DFT results

With r²SCAN + spin-orbit coupling, we obtain for BaSeS2 (space group No. 15) a r2SCAN gap with the coupling of 0.92 eV.